Computed values

| Formula | Space group | Method | Result | lab value |
|---|---|---|---|---|
| Cu8HfSc3 | P4/mmm | r2SCAN | ρ 7.67 g/cm^3; energy relative to competing phases 3 meV per atom; E_coh 4.36 eV/atom; total DOS at the Fermi energy 0.34 per eV per atom | - |
| MoSi2 | Fddd | r2SCAN | ρ 6.33 g/cm^3; E_coh 5.37 eV/atom; total DOS at the Fermi energy 0.105 per eV per atom | MoSi2 (tetragonal MoSi2 type, I4/mmm): density = 6.28 g/cm³ |
| AuTiW2 | P4/nmm | r2SCAN | ρ 15.67 g/cm^3; energy relative to competing phases 19 meV per atom; E_coh 6.24 eV/atom; total DOS at the Fermi energy 0.38 per eV per atom | - |
| SbTbTe | P4/nmm | r2SCAN+rVV10 | ρ 8.07 g/cm^3; energy relative to competing phases -83 meV per atom; total DOS at the Fermi energy 0.18 per eV per atom | - |
| BSe3W | R3m | rev-vdW-DF2 | ρ 7.61 g/cm^3; energy relative to competing phases 13 meV per atom | - |
| AcFe2Al9 | P6/mmm | r2SCAN | ρ 4.57 g/cm^3; energy relative to competing phases -7 meV per atom; E_coh 4.06 eV/atom; total DOS at the Fermi energy 0.36 per eV per atom | - |
| Al7AuF24 | I4/m | r2SCAN0 | ρ 3.70 g/cm^3; energy relative to competing phases 89 meV per atom | - |
| N6RbSc2Ti3 | P2_1/m | r2SCAN | ρ 3.78 g/cm^3; energy relative to competing phases 24 meV per atom; E_coh 6.01 eV/atom; total DOS at the Fermi energy 0.14 per eV per atom | - |
| AcO | P3m1 | r2SCAN+rVV10 | ρ 8.82 g/cm^3; E_coh 6.31 eV/atom | - |
| NaTi2SnB3 | P-3m1 | r2SCAN | ρ 4.75 g/cm^3; energy relative to competing phases 96 meV per atom; E_coh 5.34 eV/atom; total DOS at the Fermi energy 0.24 per eV per atom | - |
| As2Ca9Se6 | P-31m | r2SCAN | ρ 3.39 g/cm^3; energy relative to competing phases 59 meV per atom; E_coh 4.32 eV/atom | - |
| Rh3Se8 | R-3 | r2SCAN | ρ 7.16 g/cm^3; energy relative to competing phases -34 meV per atom; E_coh 3.78 eV/atom; total DOS at the Fermi energy 0.27 per eV per atom | - |